When D03 FeCo3 is calculated with r²SCAN+SOC, the spin magnetization is 2.24 T.
We ran r²SCAN shifted to the HSE06 gap on LiTi2(AsO4)3 (#167) and found that its energy at which direct absorption first reaches 1 per micrometre is 4.78 eV, its computed onset energy in excess of the band gap E_g is 0.50 eV, its energy at which direct absorption first reaches 10 per micrometre is 5.00 eV, its direct absorption coefficient at 589 nm is 0.00 per μm and its ideal solar cell efficiency η (thickness L = 0.5 μm, direct absorption) is 0.0 %.
We ran r2SCAN on KHgF2 (#6) and found that its formation energy from the elements is -2.1 eV atom⁻¹.
We ran r2SCAN on Cu4AuSb (#216) and found that its volume per atom is 14 Å^3/atom.
When RbBaYCl6 (#163) is calculated with r²SCAN+rVV10, the formation energy from the elements is -2.7 eV atom⁻¹.
We ran r²SCAN+U on Magnéli phase Ti7O13 and found that its number of electrons in occupied 3d states per Ti atom is 1.9, its band center ε_3d − E_VBM of occupied Ti states is -5.30 eV, its number of electrons in occupied 2p states per O atom is 4.9 and its band center ε_2p − E_VBM of occupied O states is -5.03 eV.
When C13H11ClN2O2 (#2) is calculated with r²SCAN+rVV10, the shortest H–N distance is 1.02 angstrom, the shortest C–H distance is 1.08 angstrom, the shortest C–O distance is 1.24 angstrom, the distance between nearest carbon atoms is 1.36 angstrom and the shortest C–Cl distance is 1.74 angstrom.
When C8H14O2N2 (P-1) is calculated with r²SCAN+rVV10 shifted to the HSE06 gap, the energy at which direct absorption first reaches 1 per micrometre is 6.54 eV, the computed onset energy in excess of the band gap E_g is 0.31 eV, the energy at which direct absorption first reaches 10 per micrometre is 6.77 eV, the direct absorption coefficient at 589 nm is 0.00 per μm and the ideal solar cell efficiency η (thickness L = 0.5 μm, direct absorption) is 0.0 %.
We ran r²SCAN+rVV10 on Ba6PS2I3 (#12) and found that its shear modulus μ is 17.6 GPa, its Young's modulus E is 45.1 GPa, its Poisson ratio (ν) is 0.28, its crystallographic density D_x is 4.80 g/cc, its bulk modulus under hydrostatic loading is 33.9 GPa and its universal anisotropy index A^U is 2.3.
We ran r2SCAN on Ca2GaGe (Amm2) and found that its wavelength of the dip in reflectivity is 480 nm and its reflectance at the dip minimum is 42 %.
When Mo3NiRh4 (#139) is calculated with r2SCAN, the orbital-resolved DOS at E_F for Mo 4d (eV⁻¹ per Mo atom) is 0.74, the orbital-resolved DOS at E_F for Ni 3d (eV⁻¹ per Ni atom) is 1.01 and the orbital-resolved DOS at E_F for Rh 4d (eV⁻¹ per Rh atom) is 0.51.
When SrCuAl (C2/m) is calculated with r2SCAN, the plasma frequency ω_p is 3.68 eV, the square root of the mean-square Fermi velocity is 5.09 ×10⁵ m/s, the ρ_0λ product is 20.0 ×10⁻¹⁶ Ω m², the min. plasma freq. is 2.71 eV, the ħω_p (max) is 4.27 eV and the ρλ along the most favorable axis is 15.4 ×10⁻¹⁶ Ω m².